Computed values

1. tetragonal MgMnAu2(110) (P4/mmm), slab thickness = 4.5 Å: PBEsol+SOC WF 4.14 eV
2. ZrPd6Bi (P4/mmm): r2SCAN-L density of states within about 0.4 eV of the Fermi energy 0.437 states/eV per atom
3. rhombohedral Nb3MoS7Se (R3m), neutral V_{S} defect (site 1 of 7), supercell size: 36 atoms, reference: pure elements: hybrid DFT (HSE06) (remark: doubtful: it includes the strain energy of another functional's geometry) defect formation enthalpy ΔH_f 3.29 eV
4. trigonal Ni2Al2Se5 (P-3m1): hybrid DFT (HSE06) (remark: not the ground state; doubtful: it includes the strain energy of another functional's geometry) enthalpy of formation -0.59 eV per atom
5. tetragonal Sr2Pd(101) (I4/mcm), slab thickness = 12.7 Å: r2SCAN+SOC (remark: doubtful: it includes the strain energy of another functional's geometry) E_surf 0.50 J/m^2
6. ilmenite-type LN, Sn_{Li} defect, substitution level 1/8: hybrid DFT (HSE06) calculated largest E_g near the Fermi energy 2.398 eV, calculated ε(lowest unoccupied) − ε(highest occupied) 1.358 eV, total spin magnetic moment of the cell 1 μB, highest spin magnetic moment among all atomic sites 0.464 μB; vs experiment: undoped LiNbO3 (trigonal, R3c): band gap = 4.2 eV (single crystal)
7. orthorhombic Co6Mg3AlSi2 (Immm): hybrid DFT (HSE06) calculated band gap E_g 0.00 eV
8. orthorhombic In2Al3P3As2 (Imm2): hybrid DFT (HSE06) enthalpy of formation -0.53 eV per atom
9. TiTaB3 (Cmcm), (001) surface, 6.1 Å film: r2SCAN+SOC (remark: doubtful: it includes the strain energy of another functional's geometry) E_surf 3.88 J/m^2
10. TlAlPo2 (I4/mcm), (101) surface, 5.4 Å film: DFT (r2SCAN) E_surf 0.14 J/m^2
11. Na2FeSe2 (Ibam): PBEsol+SOC (remark: not the ground state) highest spin magnetic moment among all atomic sites 3.218 μB, largest orbital moment magnitude on any atom 0.089 μB
12. tetragonal RuCo4In2Ga (I4mm): PET-OMat-S (machine-learned potential) atomic volume 13.9 Å³/atom
13. Fe2Ge, (10-10)-oriented film, approximately 11 Å thick, with Ni on the outermost Fe sites: hybrid DFT (HSE06) (remark: doubtful) WF 4.67 eV
14. monoclinic CdZn5S5Se (Cm), neutral V_{S} defect (site 4 of 5), supercell size: 36 atoms, reference: pure elements: hybrid DFT (HSE06) defect formation enthalpy ΔH_f 3.98 eV
15. monoclinic Si4SOSe6 (Cm): BEEF-vdW (remark: doubtful: it includes the strain energy of another functional's geometry) Si2SSe3–Si2OSe3 mixing energy (C2/m endmembers as reference) -3.130 meV per atom
16. cubic MgZrPdAg (F-43m): DFT (r2SCAN) density of states within about 0.4 eV of the Fermi energy 0.645 states/eV per atom
17. monoclinic palladium diselenide (PdSe2) (P2_1/c), Pt_{Pd} defect, substitution level 1/12: rVV10 energy of substitution 0.00 eV
18. rhombohedral FeCo3Ni3(11-20) (R3m), slab thickness = 3.7 Å: DFT (PBEsol) E_surf 2.77 J/m^2
19. Mg5Zn (R32), (10-10) surface, 6.2 Å film: PET-OMAD-S (machine-learned potential) E_surf 0.74 J/m^2
20. orthorhombic In2Ga3PAs4 (Imm2): hybrid DFT (HSE06) cell length a 4.096 Å, lattice parameter b 20.53 Å, lattice constant c 5.827 Å, mass density 5.217 g/cm³, average distance from each atom to its closest neighbor 2.471 Å, shortest interatomic contact 2.420 Å
21. A15 trichromium silicide, Fe_{Si} defect, doped with 12.5% iron: optB88-vdW density of states within about 0.4 eV of the Fermi energy 0.784 states/eV per atom, DOS spin polarization near E_F -3.12 %, total spin magnetic moment of the cell 2.084 μB, highest spin magnetic moment among all atomic sites 1.514 μB
22. trigonal CsInVCl6 (P312): PBEsol+SOC (remark: not the ground state) highest spin magnetic moment among all atomic sites 2.520 μB, largest orbital moment magnitude on any atom 0.038 μB
23. monoclinic SrAgCrSe3 (P2_1/m), Cu_{Ag} defect, substitution level 1/4: DFT (r2SCAN) total spin magnetic moment of the cell 12 μB, highest spin magnetic moment among all atomic sites 3.096 μB
24. monoclinic Sc4GeAsTe2 (P2/m): DFT (PBEsol) density of states within about 0.4 eV of the Fermi energy 0.342 states/eV per atom
25. tetragonal HfRuNiSi2 (I-4m2): DFT (PBEsol) (remark: without LO-TO splitting) ω_max(Γ) 543 1/cm
26. monoclinic HfZrSSe3 (Cm), 2D form, 3L: DFT-LDA electron affinity (EA) 5.45 eV
27. tetragonal Ir4Ni(100) (I4/m), slab thickness = 11.9 Å: DFT (r2SCAN) average distance from each atom to its closest neighbor 2.616 Å, separation of the film's two opposite outermost atomic planes 11.12 Å, shortest interatomic contact 2.580 Å
28. VWSn (I4/mmm), Ti substituting for V, 1 in 10: DFT (r2SCAN) density of states within about 0.4 eV of the Fermi energy 0.755 states/eV per atom
29. BaRh2Sb (R-3m): DFT (PBEsol) lowest optical phonon frequency at Γ (imaginary shown as negative) 57.40 1/cm
30. monoclinic Sc5Ga3N8 (P2/m), In_{Ga} defect (site 2 of 2), substitution level 1/6: hybrid DFT (HSE06) calculated largest E_g near the Fermi energy 2.296 eV, calculated ε(lowest unoccupied) − ε(highest occupied) 2.296 eV
31. monoclinic Y3Mg2Ga (C2/m): DFT (r2SCAN) bulk modulus K 52 GPa
32. monoclinic AuCu2NiSn2 (C2/m): hybrid DFT (HSE06) calculated band gap E_g 0.00 eV